Task: estimate the PET-OMAD-S (machine-learned potential) result for Hg3Zn3Se5Te in P3m1.
Answer: formation energy per atom -0.37 eV atom⁻¹

Q: What does DFT-LDA give for Mg2Ga2S5 in P-3m1?
A: The formation energy per atom is -1.19 eV atom⁻¹.

Q: What does GGA-PBEsol give for Mg4CdZnO6 in C2/m?
A: The formation energy per atom is -2.21 eV atom⁻¹.

Q: What does r²SCAN give for Nb4B2SnAs in P-6m2?
A: The formation energy per atom is -0.65 eV atom⁻¹.

Task: estimate the MACE-MPA-0 (machine-learned potential) result for PtPdCu2 in Fm-3m.
Answer: formation energy per atom -0.13 eV atom⁻¹

Task: estimate the GGA-PBEsol result for LiCdAs in P6_3mc.
Answer: formation energy per atom -0.42 eV atom⁻¹

Task: estimate the AM05 result for TiNbAl6 in C2/m.
Answer: formation energy per atom -0.42 eV atom⁻¹

Task: estimate the HSE result for Ag2SnSeSTe in Cc.
Answer: formation energy per atom -0.28 eV atom⁻¹